## pristine Ru(0001), surface Ru atom (bonded to H and 9 Ru, and to C of the adsorbate; level with the adsorbate-free surface's top heavy atom; one of 2 alike) beside the adsorbed product of the step Et* → CH2=CH2* + H* (earlier: Et is adsorbed alone), adsorbed at a surface density of 0.99 × 10¹⁴ per cm²
r²SCAN+rVV10 results
remark: the product may have lower forms
bonded Ru–H distance: 1.95 angstrom
smallest bonded Ru–Ru distance: 2.58 angstrom
max. Ru-Ru bond distance: 2.77 angstrom
length of the Ru-C bond to the adsorbed species: 2.33 angstrom